{"compound": "reaction Ru(EtCp)* + O* → Ru* + cyclo[C(CH2CH3)(O)CHCHCHCH]* on Ru(0001)", "method": "harmonic transition-state theory on r2SCAN+rVV10//rev-vdW-DF2", "remark": "the same calculation in rev-vdW-DF2 missed its lab check on barriers; only an estimate, as no saddle converged", "log10 of the forward rate constant in s⁻¹ (200 °C, per site at unit coverages)": -12.9, "log10 of the forward rate constant in s⁻¹ (300 °C, per site at unit coverages)": -8.5, "log10 of the forward rate constant in s⁻¹ (400 °C, per site at unit coverages)": -5.5, "log10 of the backward rate constant in s⁻¹ (300 °C, per site at unit coverages)": 6.7}